Task: estimate the the study of adsorption in BEEF-vdW (on RPBE's structures) result for the (111) surface plane of CaCu6O8 [Fm-3m].
Answer: Bayesian error estimate for the OH adsorption energy (BEEF-vdW) 0.18 eV, Bayesian error estimate for the OOH adsorption energy (BEEF-vdW) 0.37 eV and spread of the binding energy difference between adsorbed OH and OOH across the BEEF-vdW ensemble 0.19 eV

Task: estimate the the study of adsorption in BEEF-vdW (on RPBE's structures) result for the (10-11) surface plane of silver indium selenide (AgInSe2) [R-3m].
Answer: Bayesian error estimate for the OH adsorption energy (BEEF-vdW) 0.29 eV, Bayesian error estimate for the OOH adsorption energy (BEEF-vdW) 0.52 eV and spread of the binding energy difference between adsorbed OH and OOH across the BEEF-vdW ensemble 0.28 eV